Computed values

O interstitial in amorphous In-Zn-O (In:Zn = 1:3), charge -2, as an oxide ion, with O bonded to Zn at 1.96 Å, Zn at 2.00 Å, Zn at 2.01 Å, Zn at 2.02 Å | r²SCAN (remark: a learned potential made the glass) | harmonic frequency of the defect's highest localized mode with the host clamped: 486 cm⁻¹ | Bader charge of that O: -1.28 e